Compound & Symmetry & Case & Theory & Remark & Isotropic ⁶⁹Ga hyperfine coupling a [MHz] & Axial ⁶⁹Ga hyperfine coupling b (A∥ = a + 2b) [MHz] \\
\hline
β-gallium oxide & - & $\mathrm{O_{i}}$-$\mathrm{O_{i}}$ pair, charge -1, spin 1/2, about Ci symmetry, nucleus: Ga with 6 O at 1.92 to 2.08 Å, 4.4 Å from the atom with the most spin, mean of 2 alike & PBEsol on HSE06 geometries & this charge is never the stable one; the isotropic part lacks core polarization & 13.3 & 1.42 \\
hexagonal gallium nitride & - & $\mathrm{W_{i}}$ center, charge +3, spin 1/2, about Cs symmetry, nucleus: Ga with 4 N at 1.90 to 1.97 Å, 2.95 Å from the atom with the most spin, mean of 2 alike & PBEsol on HSE06 geometries & the isotropic part lacks core polarization & 137 & 4.70 \\
IGZO & P2/m & $\mathrm{V_{In}}$-$\mathrm{H_{i}}$ pair, Ga and Zn ordered in rows, charge -1, spin 1/2, on the In site with 6 O at a mean 2.19 Å, about Cs symmetry, nucleus: Ga with 5 O at 1.87 to 2.17 Å, 3.7 Å from the atom with the most spin, mean of 2 alike & hybrid DFT (HSE06) & the isotropic part lacks core polarization & -2.97 & 0.37 \\
zinc-blende GaAs & F-43m & F on As's site, charge +1, spin 1/2, about Cs symmetry, nucleus: Ga with 4 As at 2.45 to 2.46 Å, 4.04 Å from the atom with the most spin, mean of 2 alike & DD-PBE0 on HSE06 geometries & this charge is never the stable one; the isotropic part lacks core polarization & 89.9 & 5.28 \\